Calculated properties

## Si7C3 (space group I-4m2, tetragonal)
r²SCAN results
density of states within about 0.4 eV of the Fermi energy: 0.108 states/eV per atom

## orthorhombic ruthenium diboride, titanium substituting for ruthenium, 1-in-8 replacement
r²SCAN results
density of states within about 0.4 eV of the Fermi energy: 0.225 states/eV per atom